Ag₅IrCa₆ (100) surface [Cmmm], thickness t = 7.6 Å by GGA-PBEsol (remark: doubtful) -> density of states within about 0.2 eV of the Fermi energy 0.468 states/eV per atom
iron diboride (FeB₂), slab cut parallel to the (101̄0) plane, ~10 Å thick, outermost Fe replaced by Ru by GGA-PBEsol -> density of states within about 0.2 eV of the Fermi energy 0.369 states/eV per atom
HfSrP₂ [R3m] by HSE -> density of states within about 0.2 eV of the Fermi energy 0.062 states/eV per atom
SrIrSi [P213], (001) surface, 12.9 Å film by DFT-LDA -> density of states within about 0.2 eV of the Fermi energy 0.509 states/eV per atom
Sn₂Ti₂SSe₇ [Cm], two-dimensional structure, number of layers: 1 by rVV10 -> density of states within about 0.2 eV of the Fermi energy 0.204 states/eV per atom
InTi₅ (010) surface [Amm2], thickness t = 8.8 Å by r²SCAN -> density of states within about 0.2 eV of the Fermi energy 1.315 states/eV per atom
SrCa2Zn2, (100) film, about 9 Å thick (on the ordered crystal's own axes), with Li for the outermost Ca by r²SCAN -> density of states within about 0.2 eV of the Fermi energy 0.677 states/eV per atom
PdTiZr₂Te₈ [Pm], two-dimensional structure, number of layers: 1 by optB88-vdW -> density of states within about 0.2 eV of the Fermi energy 0.318 states/eV per atom
AgCu8 [R-3], (0001) surface, 6.3 Å film by GGA-PBEsol -> density of states within about 0.2 eV of the Fermi energy 0.290 states/eV per atom
Hf₃Sc₂N₄ (101̄1) surface [P3̄m1], thickness t = 8.1 Å by GGA-PBEsol -> density of states within about 0.2 eV of the Fermi energy 0.415 states/eV per atom
Y2PTe [P63/mmc], (11-20) surface, 8.1 Å film by GGA-PBEsol -> density of states within about 0.2 eV of the Fermi energy 0.496 states/eV per atom
ZnNiBe₆ (112̄0) surface [R3̄m], thickness t = 5.5 Å by SG4 -> density of states within about 0.2 eV of the Fermi energy 0.374 states/eV per atom